According to DFT-PBEsol, the band of the bend of CH bonded to two C and Ir (mixed with the twist of CH2 bonded to two C; the 3rd highest in wavenumber of 8 such; one mode per cell) at the reacting site after the step O-H* + Ir(EtCp)(cod) → O-Ir(cod)* + EtCpH (cod = 1,5-cyclooctadiene) on α-cristobalite SiO2(101) slab bearing 4.9 single silanols (≡Si-OH) per square nanometer of surface (slab model with a cell area of 1.6 nm²) (remark: not checked against measurements; another conformer than in r2SCAN+rVV10; the product may have lower forms; rough, from few k-points) has an IR band intensity per simulation cell (sum over both field directions parallel to the surface) of 3.7 km/mol.